DFT results

Crystal & Space group & System & Theory & Result \\
\hline
tetragonal Pb$_2$ZnBeAs$_4$ & I-42m & - & GGA-PBEsol & formation energy per atom 0.02 eV/atom \\
tetragonal Li$_2$RbCsS$_2$ & P4mm & - & r2SCAN+D4 & computed band gap 3.33 eV \\
hexagonal Fe$_3$SnGe$_2$ & P6/mmm & -1.5% uniaxial deformation along [11-20] & HISS & lowest ω$_{opt}$(Γ) (< 0 if imaginary) 49.71 1/cm \\
monoclinic RuIr & C2/m & - & vdW-DF-C09 & V/N 13.8 A^3/atom \\
LiAlS2 & P3m1 & - & LMBJ & conduction-band effective mass 0.61 m₀ \\
monoclinic GeCu$_2$O$_4$ & C2/c & -1.2% uniaxial deformation along [100] & r²SCAN & lowest ω$_{opt}$(Γ) (< 0 if imaginary) 106.9 1/cm \\
tetragonal TaHf$_3$CN$_3$ & P4/mmm & - & MACE-MPA-0 (machine-learned potential) & formation energy per atom -1.51 eV/atom \\
orthorhombic MoGdN$_3$ & Cmcm & - & GGA-PBEsol & net spin moment 1.40 μ_B/atom \\